With r2SCAN+rVV10, we obtain for the reaction O-SiH2(NEt2)* + NH2 → O-SiH(NEt2)* + NH3 (hydrogen abstraction by a radical; following O-H* + SiH2(NEt2)2 → O-SiH2(NEt2)* + HNEt2; the grafted Si is bonded to one O of the surface) on α-cristobalite SiO2(101) with 4.9 single silanols per nm² (1.63 nm² cell) a position of the slab's highest filled level on the vacuum scale prior to the reaction step of -6.23 eV, an energy of the slab's lowest unoccupied state relative to the vacuum level before reaction of -1.05 eV and a transition-state shift in the cell's outward dipole with respect to the surface before the reaction step of 0.33 e Å. With r2SCAN+rVV10, we obtain for the etch step (*Ge)2(*GeH)SiH + HF(g) → (*Ge)(*GeH)SiHF + *GeH (HF breaking the Si-Ge back bond) on Si₀.₅Ge₀.₅(100)-2×1 with one H saturating the dangling bond of each dimer atom (cleavage of the 2.39 Å bond of the Si initially coordinated by H at 1.49 Å and Ge at 2.38, 2.39 and 2.45 Å, cell area 1.22 nm²) (remark: its k-points omit Γ, so the gap may be too wide; one random arrangement of the alloy) a vacuum-referenced highest occupied eigenvalue of the slab prior to the step of -5.06 eV and a slab LUMO energy vs. vacuum before the reaction step of -3.38 eV. With r2SCAN+rVV10, we obtain for the etch step (*Si)2(*SiH)Si(OCH3) + HF(g) → (*Si)2SiF(OCH3) + *SiH2 (HF breaking the Si-Si dimer bond) on Si(100)-(2×1), with one H on each dimer atom (1.18 nm² cell) (remark: its k-points omit Γ, so the gap may be too wide) a vacuum-referenced highest occupied eigenvalue of the slab prior to the step of -5.19 eV and a slab LUMO energy vs. vacuum before the reaction step of -3.55 eV. With r2SCAN+rVV10, we obtain for the etch step CH3F(g) → CH3 (on 1 O) + F (on 1 Mg) (CH3F breaking its C-F bond) on pristine MgO(100) (simulation box with 1.41 nm² in-plane area) a vacuum-referenced highest occupied eigenvalue of the slab prior to the step of -5.47 eV, a slab LUMO energy vs. vacuum before the reaction step of -1.40 eV and a difference in outward supercell dipole between the transition state and the starting surface (TS minus surface) of -0.07 e Å. Calculations on the etch step SOCl2(g) → Cl (on 1 Si) + SOCl (on 1 N), with the surface's N-Si parted (SOCl2 breaking its S-Cl bond) on uncovered (101̄0) surface of beta-phase Si₃N₄ (simulation box with 1.32 nm² in-plane area) with r2SCAN+rVV10 yield a vacuum-referenced highest occupied eigenvalue of the slab prior to the step of -5.13 eV, a slab LUMO energy vs. vacuum before the reaction step of -3.27 eV and a μ⊥(products adsorbed) − μ⊥(initial surface) per cell, positive toward the vacuum of -0.25 e Å. With r2SCAN+rVV10, we obtain for a full inhibitor layer of pyridine (bound by pyridine → pyridine*) on OH-terminated amorphous Al₂O₃ (7.2 OH nm⁻²) (1.11 nm² periodic slab, molecular surface concentration 0.9 nm⁻²) (remark: one more molecule would fit; one patch of a glass that a learned potential made; the slab has a lower form) a highest occupied level of the slab relative to vacuum of -5.70 eV and an E_LUMO of the slab relative to E_vac of -2.05 eV. With r2SCAN+rVV10, we obtain for the etch step *Al + *NH2 + HCl(g) → *Al-Cl + NH3(g) (HCl turning NH2 into NH3) on AlN(101̄0) with coadsorbed NH₂ (one on each surface Al) and H (one on each surface N) (simulation box with 0.93 nm² in-plane area) a vacuum-referenced highest occupied eigenvalue of the slab prior to the step of -5.28 eV, a slab LUMO energy vs. vacuum before the reaction step of -1.14 eV, a highest occupied orbital energy ε_HOMO of the slab relative to E_vac (post-step, any volatile product removed) of -5.61 eV and a bottom of the slab's unoccupied states relative to vacuum at the end of the step, with any evolved gas removed of -1.54 eV. With r2SCAN+rVV10, we obtain for hydroxylated monoclinic HfO2(001), with 7.6 bridging OH per nm², after adsorbing 0.9 HCl per nm² (1.05 nm² cell) a valence band maximum of the slab relative to vacuum of -7.07 eV and a conduction band edge position of the slab vs. vacuum of -2.37 eV. With r2SCAN+rVV10, we obtain for the etch step (*Ge)2(*GeH)GeH + HF(g) + H2O(g) → (*Ge)2GeHF + *GeH2 + H2O(g) (HF breaking the Ge-Ge dimer bond, with H2O as the proton's relay) on H/Ge(100)-(2×1) with H-Ge-Ge-H dimers (simulation box with 1.28 nm² in-plane area) (remark: its k-points omit Γ, so the gap may be too wide) a vacuum-referenced highest occupied eigenvalue of the slab prior to the step of -4.92 eV, a slab LUMO energy vs. vacuum before the reaction step of -3.54 eV and a highest occupied orbital energy ε_HOMO of the slab relative to E_vac (post-step, any volatile product removed) of -5.16 eV. With r2SCAN+rVV10, we obtain for single-layer MoS₂ after substitution of 11.5 S/nm² by Cl (periodic surface cell, 1.40 nm² in area) a valence band maximum of the slab relative to vacuum of -4.64 eV and a conduction band edge position of the slab vs. vacuum of -3.86 eV.